Calculated properties

compound; system; theory; remark; integrated IR absorption intensity per cell, polarised along the surface normal [km/mol]
α-cristobalite SiO2(101) with 4.9 single silanols per nm²; band of the Hf-O stretch of O bonded to Hf and Mg (one mode per cell) at the reacting site after the step Mg-O-H* + Hf(NMe2)4 → Mg-O-Hf(NMe2)3* + HNMe2 (earlier: MgCp2 binds at O-H and loses Cp as CpH, then H2O replaces the grafted group's Cp with OH, releasing CpH), 1.6 nm² cell; DFT (PBEsol); "not checked against measurements; the product may have lower forms"; 290